Ca12Be17O29 [F-43m], (110) surface / r2SCAN / adsorption energy of N2 by the try's functional -0.74 eV